Computed values

## rock-salt HfN
LAK results
density of states N(E) averaged over approximately EF ± 0.2 eV: 0.289 states/eV per atom
Fermi velocity averaged over the Fermi surface: 11.26 10⁵ m/s

## hexagonal Na3P [P6_3/mmc]
HSEsol results
theoretical smallest direct gap: 1.073 eV

## zinc-blende GeC [F-43m], +3.6% uniaxial strain along [111]
HSE06+D3(BJ)-ATM results
theoretical smallest direct gap: 3.708 eV

## In2SSe2 [P3m1]
PBE+D3(BJ) results
softest optical mode frequency at q = 0 (negative if unstable): -69.35 cm^-1

## Zn2AgBiO4 [Pmc2_1], +4.5% biaxial strain in the (001) plane, other dimensions held
PBEsol results
density of states N(E) averaged over approximately EF ± 0.4 eV: 0.330 states/eV per atom
E(ε) − E(0): 29.22 meV per atom
average in-plane stress (tensile positive): 7.048 GPa

## spinel Sn3N4 [Fd-3m], at 3 GPa
LDA results
remark: doubtful
hole effective mass (harmonic mean over directions): 0.822 m_e

## PbCdSSe [R3m], -1.5% biaxial strain in the (0001) plane
r²SCAN+rVV10 results
hole effective mass (harmonic mean over directions): 0.491 m_e
E(ε) − E(0): 4.105 meV per atom
average in-plane stress (tensile positive): -1.698 GPa

## CoNi3Si8 [I4/mmm]
r2SCAN results
ΔEf: -0.41 eV/atom

## NbV2Si6 [C222]
PBE results
V/N: 13.5 A^3/atom

## LiInSe2 [Pna2_1], -1% biaxial strain in the (010) plane
PBEsol results
static relative permittivity: 8.8
observed: unstrained LiInSe2 (orthorhombic, Pna21): static permittivity 8.5

## Pb2HfZrO6 [R3m], at 6 GPa
PBE results
V/N: 14.2 A^3/atom

## ScIn2AlO6 [R3]
PBEsol results
electron effective mass: 0.30 m_e

## YLu2ScO6 [R3], -1% biaxial strain in the (11-20) plane
PBEsol results
E(ε) − E(0): 2.378 meV per atom
average in-plane stress (tensile positive): -2.468 GPa

## TiVMnFe [P4mm]
PET-OMAD-S (machine-learned potential) results
V/N: 11.9 A^3/atom

## Cd4Be2S3Se3 [P3m1]
PBEsol results
density ρ: 4.919 g/cc
mean nearest-neighbour (NN) spacing: 2.368 angstrom
lattice parameter a: 3.947 angstrom
lattice parameter c: 20.03 angstrom
avg. NN distance at the Be site (4 neighbors): 2.318 angstrom

## Ag2O3 [Fdd2]
PBEsol results
remark: doubtful: the result may have an error that comes from the set-up or the analysis
electron effective mass: 0.92 m_e